Simulation summary

DFT-r2SCAN predicts that orthorhombic La6CoHg2 (Amm2) has a magnetic moment per atom of 0.00 μ_B/atom. DFT-r2SCAN predicts that rhombohedral Cs4BaF6 (R-3c) has a magnetic moment per atom of 0.00 μ_B/atom. r2SCAN+rVV10 gives AlI3Cl4 (Pmn21) a magnetic moment per atom of 0.00 μ_B/atom. DFT-HSE06 gives PbTi(BO3)2 (R-3) a magnetic moment per atom of 0.00 μ_B/atom. DFT-r2SCAN predicts that defect chalcopyrite CdAl2Se4 has a magnetic moment per atom of 0.00 μ_B/atom. DFT-r2SCAN predicts that orthorhombic Y3InS6 (Cmc2_1) has a magnetic moment per atom of 0.00 μ_B/atom. DFT-r2SCAN gives Sc4Os7Ge6 (Im-3m) a magnetic moment per atom of 0.07 μ_B/atom. r2SCAN+rVV10 predicts that orthorhombic LaY2Te4 (Cmcm) has a magnetic moment per atom of 0.00 μ_B/atom. DFT-r2SCAN predicts that La2Ni5Cu12 (R-3m) has a magnetic moment per atom of 0.05 μ_B/atom. DFT-r2SCAN gives YAg3 (I4/mmm) a magnetic moment per atom of 0.00 μ_B/atom. DFT-r2SCAN gives tetragonal PdAg3 (I4/mmm) a magnetic moment per atom of 0.00 μ_B/atom. DFT-r2SCAN predicts that hexagonal Mg14ZnBi (P-6m2) has a magnetic moment per atom of 0.00 μ_B/atom. r2SCAN+rVV10 gives monoclinic Er4CdS7 (Cm) (remark: 4f moments left out) a magnetic moment per atom of 0.00 μ_B/atom. DFT-r2SCAN gives rhombohedral AuSbF6 (R-3) a magnetic moment per atom of 0.00 μ_B/atom. DFT-r2SCAN gives orthorhombic Y2Al3 (Fdd2) a magnetic moment per atom of 0.04 μ_B/atom. DFT-r2SCAN predicts that orthorhombic Mg2CrGa3 (Cmcm) has a magnetic moment per atom of 0.00 μ_B/atom.